Simulation summary

1. NbVW14 in Cmmm: r2SCAN meta-GGA interband ε2 (3 eV) 20, interband ε2 (5 eV) 22
2. F4 Mo1 O1 in P2₁/c: HSE06 hybrid DFT computed least direct gap 5.59 eV, computed band gap with spin-orbit coupling 5.56 eV
3. Ac1 B4 Mo3 O12 in R32: HSE06 hybrid DFT computed band gap 4.02 eV
4. As2 Ca1 Pt2 in P4/nmm: r2SCAN meta-GGA field gradient Vzz (Ca) -0.05 ×10²¹ V/m², field gradient's asymmetry (Ca) 0.00, quadrupole coupling size (Ca) 0.047 MHz, highest NQR line (Ca) 0.010 MHz